Computed values

Q: What does DFT-r2SCAN give for grain-boundary Pt in bcc Mo, S3 (111)[1-10] symmetric tilt boundary (ground-state interstitial site, Γ = 1/0.69 atoms/nm²) (remark: this method missed its lab check)?
A: The segregation energy relative to a substitutional site in bulk Mo (negative = favorable segregation) is -0.21 eV.